{"compound": "Pb₂P₂S₇", "space_group": "C2", "method": "DFT (PBE)", "remark": "doubtful: it relaxed to a cell whose proportions differ from the given one's by over 8%", "hole effective mass (harmonic mean over directions) [mₑ]": 1.032}
{"compound": "AlB2P3", "space_group": "P3m1", "system": "-1% uniaxial strain along [0001]", "method": "GLLB-SC", "hole effective mass (harmonic mean over directions) [mₑ]": 0.380}
{"compound": "WMg₆SO₁₂", "space_group": "R-3", "method": "DFT (r2SCAN)", "remark": "doubtful", "hole effective mass (harmonic mean over directions) [mₑ]": 4.960}
{"compound": "Zr₃HfO₈", "space_group": "C222", "system": "+1.5% biaxial strain in the (001) plane", "method": "DFT (r2SCAN)", "remark": "doubtful", "hole effective mass (harmonic mean over directions) [mₑ]": 1.281}